Calculated properties

sinoite (disilicon dinitride oxide), B_{Si}-B_{Si} associate, charge -1, spin 1/2, about C1 symmetry, nucleus: B with 1 O at 1.46 Å and 3 N at 1.55 to 1.68 Å, part of the defect, 1.68 Å from the atom with the most spin / hybrid DFT (HSE06) (remark: in a test radical the isotropic part was over 25% off the all-electron value) / ¹¹B Fermi contact term A_iso -15.1 MHz / ¹¹B anisotropic hyperfine constant b (A∥ = a + 2b) 2.02 MHz
amorphous In-Zn oxide (In:Zn = 2:1), O atom (bonded to 4 In; 3.70 Å from the defect) at an O vacancy holding one H (charge -1; as H on metal; the missing O was bonded to 3 In; nearest metals In at 1.9 Å, In at 2.0 Å, In at 2.7 Å, Zn at 3.0 Å and Zn at 3.1 Å) / DFT (r2SCAN) (remark: not checked against measurements; a learned potential made the glass; it may ionize in a larger cell; metals trap two of the electrons, and in HSE06 such forms are almost never as stable as charge +1; without the cell's charged background, about 0.2 eV higher per unit of positive charge; with the core hole its sign may differ) / O 1s binding energy shift in the initial-state approximation, relative to the O mean in the pristine film -0.04 eV / initial-state contribution to the O 1s binding energy shift, referenced to the same atom with no defect present -0.13 eV
non-crystalline In–Ga–Zn oxide with [In]:[Ga]:[Zn] = 1:4:1, In atom (bonded to 5 O; to 6 O without the defect; 2.60 Å from the defect) at an O vacancy (charge 0; the missing O was bonded to 3 In and 1 Ga; nearest metals Ga at 1.6 Å, In at 1.8 Å, In at 2.6 Å, In at 2.7 Å and Ga at 3.2 Å) / DFT (r2SCAN) (remark: not checked against measurements; a learned potential made the glass; with the core hole its sign may differ) / In 1s binding energy shift in the initial-state approximation, relative to the In mean in the pristine film 0.00 eV / initial-state contribution to the In 1s binding energy shift, referenced to the same atom with no defect present 0.30 eV
Zn-Hf co-doped h-BN-like AlN (16.7% Zn, 16.7% Hf of cation sites), constrained to be planar, clamped to the wurtzite phase's (0001) plane at -1% biaxial strain, one quasi-random Al32Zn8Hf8N48 cell / r²SCAN+rVV10 / effective CN of Al 3.3 / average bond length of Al 1.817 Å / effective CN of Zn 3.2 / average bond length of Zn 1.913 Å / effective CN of Hf 4.1 / average bond length of Hf 2.015 Å
dried amorphous SiO2, with strained, exposed Si and 1.4 free OH per nm², O atom (in CH3O3S; bonded to S; one of 2 alike) of reacted MeSO3H (split into CH3O3S (on Si) and H (on O)), coverage 0.69 per nm² / HSE06 ΔSCF on r²SCAN+rVV10 geometries (remark: not checked against measurements; one small patch, and a learned potential made the glass; the surface is metastable, as it has a lower form; other products may be lower) / shift in oxygen 1s binding energy from that of oxygen bonded to sulfur in methanesulfonic acid vapor -0.13 eV
titanium disilicide [Fddd], Ni randomly substituted for Ti, 2.9 per 100 lattice sites, or 9% of the Ti sites / DFT-PBEsol / D_calc 4.26 g/cc / ΔV/V0 vs. the defect-free crystal with equal site count (uncertainty ≥ 0.5 percentage points) -0.9 %
Mn_5 on O-terminated TiN(111), O filling every site of the next N layer, unreacted with the surface / RPBE (remark: the same calculation in r2SCAN+rVV10 missed its lab check; an idealized termination) / energy difference between heaped or upright and flat-lying structures (former minus latter) -0.41 eV
gas-phase oxidative addition of Cl2 to MoCl4 to form MoCl6 / PW6B95-D3(BJ) on a saddle from the learned potential OrbMol-v2 (remark: not checked against measurements; DFT didn't confirm this saddle) / relative electronic energy ΔE of the singlet TS (separated reactants as zero) 53.5 kJ mol⁻¹
gaseous VOBr, name: bromooxovanadium / binary-encounter-Bethe (BEB) theory on Hartree-Fock orbitals with an ωB97M-V threshold (remark: not checked against measurements) / total electron ionization cross section at 10 eV 0.0340 Å²
Al(N(CH3)2)2(dmap) adsorbed on Al/Cu-terminated η2-CuAl(001) (axes b < c < a), dmap: 1-dimethylamino-2-propoxide / rev-vdW-DF2 (remark: this method missed its lab check on binding energies) / ΔG of adsorption at 200 °C and a pressure of 10 Pa, harmonic adsorbate model -1.51 eV / ΔG of adsorption at 300 °C and a pressure of 10 Pa, harmonic adsorbate model -1.15 eV / ΔG of adsorption at 400 °C and a pressure of 10 Pa, harmonic adsorbate model -0.79 eV
Si(100)-(2×1), with one F on each dimer atom, one impact of a neutral 35 eV Ar atom, incident along the normal, aimed at a point 0.1 Å from the highest atom, which is F, on a line that passes 0.11 Å from F 1.5 Å above the top and 0.60 Å from Si at the top, slab at 0 K, at the moment of the greatest force on the projectile / PBEsol on r²SCAN geometries (remark: not checked against measurements; one trajectory, not a mean) / PE vs. resting slab + distant projectile 15.31 eV
individual cobalt adatom on a two-monolayer pseudomorphic copper film on Rh(111) / transition-state theory on r²SCAN+rVV10 with PBEsol's prefactor (remark: not checked against measurements; the program warned about an electronic state; the slab's magnetism may be an artefact; the added element's arrangement is assumed; only a scale, as the barrier is under 3 kT) / surface-diffusion hop rate per path, lowest-barrier direction, 25 °C 1.6e+12 s⁻¹ / surface-diffusion hop rate per path, lowest-barrier direction, 100 °C 1.8e+12 s⁻¹ / surface-diffusion hop rate per path, lowest-barrier direction, 250 °C 2.1e+12 s⁻¹ / surface-diffusion hop rate per path, lowest-barrier direction, 400 °C 2.3e+12 s⁻¹
gas-phase oxidative addition NbHCp2 + H2O → NbH2Cp2(OH) / ωB97X-D3(BJ) / q_Hirshfeld(Nb) in the product 0.56 e
MoSi2N4/MoSi2N4 bilayer at 0° twist in AbBcBbA BcCaCcB registry, at +2% biaxial strain, sites lettered from the bottom, anions in capitals / r²SCAN+rVV10 (remark: not checked against measurements) / valence band maximum at the Γ point with respect to the top-surface vacuum level -5.123 eV / fraction of the VBM state localized on layer 1 from the bottom 95 % / fraction of the VBM state localized on layer 2 from the bottom 5 % / EC(K) − E_vac,top -3.830 eV / CBM weight on layer 1 from the bottom 0.00 % / CBM weight on layer 2 from the bottom 100 %
substrate-free Hf0.5Zr0.5O2 film with a thickness of 5 cation layers, cut parallel to the (111) plane of the polar Pca21 crystal, polar axis c, Hf and Zr in alternate planes, with 2 × (F⁻ added on the positive face and O replaced by F on the negative face) per 45 Å² cell / PBEsol on r²SCAN+rVV10 geometries (remark: not checked against measurements) / vacuum level offset ΔE_vac (positive polar face minus negative polar face) 0.09 eV
nickel monoaluminide [Pm-3m], vacancy-mediated bismuth diffusion, on Al's site, paired with a vacancy of Al, rich limits set by the pure elements or spontaneous vacancies, ignoring other compounds / optB86b-vdW on r²SCAN geometries (remark: the same calculation in r2SCAN missed its lab check; an upper bound; diffusion in real samples may be far faster) / diffusion activation energy at the equilibrium vacancy concentration under Ni-rich conditions 2.16 eV / diffusion activation energy at the equilibrium vacancy concentration under Al-rich conditions 3.22 eV
β-Si3N4(0001) covered with NH2 (6.0 nm⁻²) and NH (6.0 nm⁻²), band of the Si-N stretch of NH2 bonded to Si (mixed with the motion of the slab's own bonds; the lower in wavenumber of 2 such; one mode per cell) at the reacting site after the step N-H* + Hf(NMe2)4 → N-Hf(NMe2)3* + HNMe2, 1.5 nm² cell / r²SCAN+rVV10 (remark: such values missed their lab check in r2SCAN+rVV10; the product may have lower forms; less sure, as it couples to atoms that were held) / ν̃_harm 814 1/cm / harmonic frequency with H replaced by D 779 1/cm
aqueous cleavage of the Si-Si bond of SiH(NH2)2-SiH3 (a cluster model of silicon-rich nitride) by water, 3 further explicit waters, in pure water, associative path / ωB97M-V/SMD//B3LYP-D4 (remark: this method missed its lab check) / electronic energy of the entrance-channel complex relative to the separated-reactant asymptote -28.6 kJ mol⁻¹ / relative electronic energy of TS1 (Si–O formation and 2 H transfers, separated reactants taken as zero) 33.6 kJ mol⁻¹ / electronic energy of intermediate 1 (adduct) referenced to the infinitely separated reactants -63.8 kJ mol⁻¹ / second-step (H transfer) transition-state electronic energy relative to the reactants at infinite separation -27.4 kJ mol⁻¹ / electronic energy change on forming the second intermediate (an adduct) from the isolated reactants -54.1 kJ mol⁻¹ / Eel(TS3, Si–O forming) − Eel(separated reactants) -24.2 kJ mol⁻¹
amorphous indium gallium oxide with an atomic In:Ga ratio of 1:2, O atom (bonded to 3 In and 1 Ga; 3.10 Å from the defect) at an O vacancy (charge 0; the missing O was bonded to 2 In and 2 Ga; nearest metals In at 1.8 Å, Ga at 2.1 Å, Ga at 2.1 Å, In at 2.6 Å and Ga at 3.3 Å) / LAK on r²SCAN geometries (remark: such values missed their lab check; a learned potential made the glass) / electric quadrupole coupling constant C_Q of the O-17 nucleus -2.92 MHz
shorted metal-ferroelectric-metal structure of Pca2_1 ZrO2(111) with Ru(0001) as top and bottom electrodes, 6 cation planes thick, hcp Ru strained to fit the film, abrupt single-domain model, polarization counted from cubic fluorite, with 1/2 F added for each outermost cation at its top interface, polarized toward the top interface / r²SCAN+rVV10 (remark: not checked against measurements; rough, as the potential in the film isn't linear; the film became distorted at an interface) / electric displacement field at the center of the film 40.7 μC/cm2
amorphous In-Ga oxide (In:Ga = 1:5), O atom (neighbours Ga at 1.88 Å (which has 4 O), Ga at 1.90 Å (4 O), Ga at 1.93 Å (4 O); 3.81 Å from the defect) at an O vacancy (charge +2; the missing O was bonded to 3 Ga; nearest metals Ga at 1.7 Å, Ga at 2.1 Å, Ga at 2.2 Å, Ga at 2.5 Å and Ga at 3.3 Å), 1 eV broadening, energy scale calibrated to ZnO's measured peak / LAK with a full core hole on r²SCAN geometries (remark: not checked against measurements; a learned potential made the glass) / O K-edge absorption cross section at the 1st of 2 peaks 1.23 Mb / σ_abs at O K-edge peak 2 of 2 0.99 Mb
Al0.25Ga0.75N grown pseudomorphically on GaN(0001), Ga atom (bonded to 3 N at 1.96 to 2.00 Å; 1.9 Å from the defect's centre; 6.1 Å into the Al0.25Ga0.75N from the interface at the N face (000-1) of GaN) at an N vacancy (charge 0; spin moment 1 μB; 6.1 Å into the Al0.25Ga0.75N from the interface at the Ga face (0001) of GaN) in a stack / r²SCAN ΔSCF on HSE06 geometries (remark: atoms' shifts narrowly missed their lab check; one small model of the interface; the alloy is an ordered stand-in; the mean of any spin-split line) / ΔEB(Ga 2p) relative to the same atom in the defect-free system -0.32 eV
monoclinic hafnium oxide, S_{O}-Zr_{Hf} associate, charge -1, spin 1/2, on the O site with 3 Hf at a mean 2.08 Å, about C1 symmetry, nucleus: Hf with 7 O at 2.05 to 2.27 Å, 3.16 Å from the atom with the most spin / hybrid DFT (HSE06) (remark: hardly checked against measurements for such a metal; the isotropic part lacks core polarization) / ¹⁷⁷Hf HFC principal value Aii (lowest in magnitude) -7.49 MHz / intermediate-magnitude principal value of the ¹⁷⁷Hf hyperfine tensor -16.3 MHz / largest-magnitude principal value of the ¹⁷⁷Hf hyperfine tensor -19.6 MHz
hydroxylated β-Ga2O3(010) (5.8 terminal OH/nm², 5.8 bridging OH/nm²), surface Ga atom (bonded to 4 O, and to S of the adsorbate; 1.9 Å below the adsorbate-free surface's top heavy atom) beside the adsorbed product of the step OH* + H2S → SH* + H2O, coverage 0.73 per nm² / HSE06 ΔSCF on r²SCAN+rVV10 geometries (remark: its lab check passed, but had no case like this; its calibration, in a metal, may not carry over; the product may have lower forms) / Ga 2p3/2 BE (vs. E_vac of the adsorbate-free surface, one-point calibration to experiment) 1122.71 eV
the aqueous cleavage of the Si-O bond of Si(CH3)2(OH)-OSi(OH)3 (a cluster model of a low-k organosilicate) by F⁻, 3 further explicit waters, etchant at 1 mol/L, associative path / LC-ωPBE-D3(BJ)/SMD//B3LYP-D4 (remark: this method missed its lab check; the change with temperature is unreliable) / log10 of the Eyring rate constant per bond (s⁻¹) at 80 °C and 1 M etchant -1.4
anatase titanium dioxide [I41/amd], Cr_{Ti} defect, net spin 1 μB at charge +1 and 2 μB at charge 0 / DD-r²SCAN (remark: such values missed their lab check) / photoluminescence linewidth at 0 K for recombination of a conduction-band electron with the defect in charge state +1 0.57 eV
S-deficient monolayer MoS2 lacking one in 16 of the top-layer S atoms, etch step ClF3(g) → ClF2 (near the surface, with no covalent bond to it) + F (on 3 Mo), where the ClF2 is held as an anion (ClF3 breaking its Cl-F bond), 1.40 nm² cell / r²SCAN+rVV10 (remark: charges from the smooth valence density) / total QTAIM charge of the gas-derived atoms with the reaction products adsorbed -1.51 e
amorphous In-Ga-Zn oxide (In:Ga:Zn = 2:1:2), O atom (bonded to 1 In, 1 Ga and 2 Zn at 1.90 to 2.46 Å), defect-free, quenched sample 7 / r²SCAN with semicore states (remark: such values missed their lab check; a learned potential made the glass) / electric quadrupole coupling constant C_Q of the O-17 nucleus 4.59 MHz
amorphous InGaZnO4, O atom (bonded to 2 In, 1 Ga and 1 Zn; 2.57 Å from the defect) at an O vacancy (charge +2; the missing O was bonded to 3 In; nearest metals In at 2.1 Å, In at 2.2 Å, In at 2.4 Å, Ga at 3.2 Å and In at 3.3 Å) / DFT (r2SCAN) (remark: such values missed their lab check; a learned potential made the glass) / electric quadrupole coupling constant C_Q of the O-17 nucleus -3.42 MHz / EFG tensor asymmetry 0.62
amorphous In-Ga-Zn oxide (In:Ga:Zn = 1:2:1), Ga atom (bonded to 5 O; to 4 O without the defect; 3.47 Å from the defect) at an O vacancy (charge +2; the missing O was bonded to 2 In, 1 Ga and 1 Zn; nearest metals Ga at 2.1 Å, In at 2.3 Å, Zn at 2.6 Å, In at 3.1 Å and Zn at 3.3 Å) / DFT (r2SCAN) (remark: not checked against measurements; a learned potential made the glass; without the cell's charged background, about 0.2 eV higher per unit of positive charge; with the core hole its sign may differ) / Ga 1s binding energy shift in the initial-state approximation, relative to the Ga mean in the pristine film -0.05 eV / initial-state contribution to the Ga 1s binding energy shift, referenced to the same atom with no defect present -0.27 eV
dissociation of adsorbed SiH3Cl into adsorbed SiH3 and Cl on the I-covered, Si-terminated TaSi2(10-12) surface (6.5 I nm⁻²), 1.53 nm² cell / r²SCAN+rVV10//rev-vdW-DF2 (remark: not checked against measurements; the surface itself rearranges; an adsorbed state may be short-lived; the layer rearranges into a higher form than its reference, and a lower one may exist; the search may have missed a lower arrangement of the layer) / ΔE_rxn (species adsorbed separately) 0.96 eV
gas-phase reaction TaH2Cl3 + H2 → TaH3Cl2 + HCl / transition-state theory with Eckart tunneling on ωB97M-V//ωB97X-D3(BJ) (remark: this method missed its lab check on rates) / decadic logarithm of the fraction of reactive collisions in the infinite-pressure limit at 100 °C -20.5 / decadic logarithm of the fraction of reactive collisions in the infinite-pressure limit at 200 °C -16.7 / decadic logarithm of the fraction of reactive collisions in the infinite-pressure limit at 300 °C -14.3 / decadic logarithm of the fraction of reactive collisions in the infinite-pressure limit at 400 °C -12.5